GGA-PBEsol run on Ba2RuTaO6 (Fm-3m) finished: total magnetic moment per atom = 0.1 Bohr magnetons per atom
DFT-LDA run on Co3NiAl4 (Im-3m) finished: total magnetic moment per atom = 0.0 Bohr magnetons per atom
r2SCAN meta-GGA run on RuRhAgCu (F-43m), same cell size and shape as RuRhAgAl finished: total magnetic moment per atom = 0.8 Bohr magnetons per atom
GGA-PBEsol run on NiPd (I4_1/amd) finished: total magnetic moment per atom = 0.5 Bohr magnetons per atom
GGA-PBEsol run on KRuF6 (R-3m) finished: total magnetic moment per atom = 0.4 Bohr magnetons per atom
r2SCAN+rVV10 run on NiTe (P6_3/mmc), same cell size and shape as PdTe finished: total magnetic moment per atom = 0.0 Bohr magnetons per atom
GGA-PBEsol run on Ti3CN (R3m) finished: total magnetic moment per atom = 0.0 Bohr magnetons per atom
r2SCAN meta-GGA run on AgIr (P4/mmm) finished: total magnetic moment per atom = 0.5 Bohr magnetons per atom